DFT results

According to r²SCAN, rhombohedral TiNb₅Ge₃ (R3) has a calculated band gap of 0.0 eV.

According to HSEsol, a (100) slab of CsAgBr₂ (t ≈ 10 Å, outermost Ag atoms replaced with Au) has a calculated band gap of 3.5 eV.

At the HSE level, tetragonal SnGeO₄ (I4₁md) shows a calculated band gap of 3.1 eV.

According to HISS, CuC4N2H4Cl2 (C2/m) has a calculated band gap of 3.7 eV.

According to rev-vdW-DF2, a 2D sheet of monoclinic HfSSe (P2₁/m) (1L nanosheet) has a calculated band gap of 0.7 eV.

At the r²SCAN+SOC level, ErMn2Si2 (I4/mmm) shows a calculated band gap of 0.0 eV.

According to r²SCAN, a (112̄0) slab of rhombohedral CsRb₄I₅ (R3̄m) (t_film = 5.2 Å) has a calculated band gap of 4.4 eV.

According to HSE, a (112̄0) slab of rhombohedral Ta₇Mo (R3̄m) (t_film = 11.5 Å) has a calculated band gap of 0.0 eV.

At the r²SCAN+rVV10 level, a (100) slab of orthorhombic Mg₂HgZn₂Te₅ (Imm2) (t_film = 6.7 Å) shows a calculated band gap of 2.1 eV.

According to GGA-PBEsol, the (11-20) surface of CaZn (R-3m) (6.5 Å film) has a calculated band gap of 0.0 eV.

At the evGW0@r²SCAN level, trigonal Ba₂NiPtO₆ (P3m1) shows a calculated band gap of 3.1 eV.

At the GGA-PBEsol level, triclinic Ti₅SiO₁₂ (P1) shows a calculated band gap of 3.5 eV.